Computed values

According to DFT-PBEsol, CuMg3Zn2 [Amm2] (on the lattice of AgMg3Zn2) (remark: without LO-TO splitting) has an ω$_{max}$(Γ) of 301 cm⁻¹.
At the DFT-PBEsol level, CrVO4-type GaPO4 [Cmcm] shows a bulk modulus B of 114 GPa.